First-principles data

At the PBEsol ΔSCF on r²SCAN geometries level, an Al atom (bonded to 4 O at 1.75 to 1.85 Å; 3.4 Å into the amorphous Al2O3 from the electrode's outer plane) in a stack of amorphous Al2O3 film with TaN(001) top and bottom electrodes (remark: atoms' shifts narrowly missed their lab check; one small model of the interface; the stack has a lower, rebuilt form; the shift's zero is unsure by a few tenths of an eV; the frozen core made Al's shifts 12% off in test molecules) shows an Al 2p core-level shift with respect to the mean binding energy in a-Al2O3 3–5.5 Å from the metal of 0.19 eV, an initial-state contribution to the Al 2p core-level shift relative to the mean line in the amorphous Al2O3 at 3 to 5.5 Å from the metal of 0.26 eV and a ΔBE(Al 2p) from final-state screening (vs. a-Al2O3 average at 3–5.5 Å from the metal) of -0.07 eV.